Computed values

With PBE, we obtain for Li4MnFe3As4O16 (Pm) (remark: not the ground state) a net magnetic moment of 0.6 μB per atom. With PBE, we obtain for a (100) slab of Fe2 Ge1 Si1 (#4) (13.7 Å film) a net magnetic moment of 0.6 μB per atom. Calculations on Co5 Ir1 Mo1 W1 (#38) with r2SCAN yield a net magnetic moment of 0.5 μB per atom. Calculations on Cd2 Mn1 S3 (#44) with PBE yield a net magnetic moment of 0.8 μB per atom. With r2SCAN, we obtain for a (110) slab of NaCl-type gadolinium monosulfide (5.9 Å film) (remark: not the ground state) a net magnetic moment of 3.7 μB per atom. With PBE, we obtain for a (10-10) slab of NiAs-type chromium monotelluride (3.6 Å film) a net magnetic moment of 2.0 μB per atom. Calculations on a (010) slab of Mn1 Nb1 P1 (#62) (3.6 Å film) with PBEsol yield a net magnetic moment of 0.5 μB per atom. With r2SCAN, we obtain for Fe1 Hg1 Pt2 (#123) a net magnetic moment of 1.0 μB per atom.